{"formula": "alpha-Al2O3", "case": "complex formed by an O-site vacancy and a N dopant on an O site, charge 0, C1 symmetry", "xc": "HSE06 at r2SCAN's lattice", "mean N–Al distance (defect N to 4 Al neighbours) [Å]": 1.863}